Simulation summary

cubic Mo (#229), magnesium impurity atom on the (110) facet, unreconstructed, with the step along [1-11], on the vicinal (5 4 -1) surface with terraces 11.5 Å wide, one Mg per 8.1 Å of step by r²SCAN+rVV10 on rescaled PBEsol geometries (remark: this method missed its lab check) -> binding energy to the step (from its best terrace site to its best step site, positive if it gathers at steps) 0.49 eV, change in the step energy per length (on moving the Mg from the terrace to the step) -60 meV/Å, log10 of the ratio of its best step site's occupancy to its best terrace site's (dilute Boltzmann estimate at 25 °C) 8.3, log10 of the ratio of its best step site's occupancy to its best terrace site's (dilute Boltzmann estimate at 200 °C) 5.3, log10 of the ratio of its best step site's occupancy to its best terrace site's (dilute Boltzmann estimate at 400 °C) 3.7
cubic Ir (#225), tungsten impurity atom on the (111) facet, unreconstructed, with the B step (close-packed, with a triangular microfacet), on the vicinal (332) surface with terraces 12.5 Å wide, one W per 8.1 Å of step by PBEsol (remark: the same calculation in r2SCAN+rVV10 missed its lab check) -> binding energy to the step (from its best terrace site to its best step site, positive if it gathers at steps) 0.44 eV, change in the step energy per length (on moving the W from the terrace to the step) -54 meV/Å, log10 of the ratio of its best step site's occupancy to its best terrace site's (dilute Boltzmann estimate at 25 °C) 7.4, log10 of the ratio of its best step site's occupancy to its best terrace site's (dilute Boltzmann estimate at 200 °C) 4.6, log10 of the ratio of its best step site's occupancy to its best terrace site's (dilute Boltzmann estimate at 400 °C) 3.3